Task: estimate the DFT-r2SCAN result for an O atom (bonded to 2 In and 1 Ga; to 3 In and 1 Ga without the defect; 2.97 Å from the defect) at interstitial H (charge -1; as a hydroxyl; nearest metals Ga at 2.4 Å, Zn at 2.5 Å, In at 2.5 Å, Zn at 3.0 Å and In at 3.0 Å) in InGaZnO₄ (amorphous, low density, 4.75 g/cm³) (remark: such values missed their lab check; a learned potential made the glass; it may ionize in a larger cell; metals trap two of the electrons, and in HSE06 such forms are almost never as stable as charge +1; the sign means little, as η is near 1).
Answer: ¹⁷O quadrupole coupling C_Q (eQV_zz/h) 5.05 MHz and η_Q 0.98